| Compound | Space group | Method | Remark | Result |
|---|---|---|---|---|
| K2MgZn3F12 | R-3m | r²SCAN | - | plasma frequency 1.25 eV; r.m.s. Fermi speed 1.80 ×10⁵ m/s; electrical resistivity times electron MFP 61.3 ×10⁻¹⁶ Ω m²; smallest intraband plasma frequency 0.81 eV; ωp,max 1.42 eV; ρ0λ along the best axis 48.8 ×10⁻¹⁶ Ω m² |
| ordered Ba0.5Ca0.5O | Pnma | r²SCAN | - | mean Bader effective charge QB of Ba 1.48 e; mean Bader effective charge QB of Ca 1.50 e; mean Bader effective charge QB of O -1.49 e |
| BaSr2Al9 | R-3m | r²SCAN | - | E_form -0.23 eV atom⁻¹ |
| V2NiAl | P4/mmm | r²SCAN | - | intensity reflection coefficient at 450 nm 53 %; intensity reflection coefficient at 550 nm 54 %; intensity reflection coefficient at 633 nm 55 %; intensity reflection coefficient at 650 nm 55 % |
| SrCu4Ga4 | I4/m | r²SCAN | - | interband imaginary permittivity ε″ at 3 eV 14; interband imaginary permittivity ε″ at 5 eV 5.9 |
| La8Bi5As | I-4 | r2SCAN+rVV10 | - | atomic volume 33.1 A^3/atom |
| CsTlI2 | P4/mmm | r2SCAN+rVV10 | - | electron effective mass in the ab plane 0.42 m0; conduction-band effective mass along c 0.49 m0 |
| CaScNi2As2 | P63/mmc | r²SCAN | - | plasma frequency 3.51 eV; r.m.s. Fermi speed 4.63 ×10⁵ m/s; electrical resistivity times electron MFP 19.3 ×10⁻¹⁶ Ω m²; smallest intraband plasma frequency 3.19 eV; ωp,max 4.07 eV; ρ0λ along the best axis 12.4 ×10⁻¹⁶ Ω m² |
| ErYO2(OH)2 | Pm | r²SCAN | 4f levels left out | computed bandgap 4.73 eV |
| LaAgZnGa2 | I-4m2 | r²SCAN | - | mean Bader effective charge QB of La 1.51 e; mean Bader effective charge QB of Ag -0.59 e; mean Bader effective charge QB of Zn -0.13 e; mean Bader effective charge QB of Ga -0.39 e |
| ScNbRh6 | P-6m2 | r²SCAN | - | position of the reflectivity dip 670 nm; reflectance at the dip 58 % |
| Sb5Se5S2 | C2/m | r2SCAN+rVV10 | - | E_form -0.20 eV atom⁻¹ |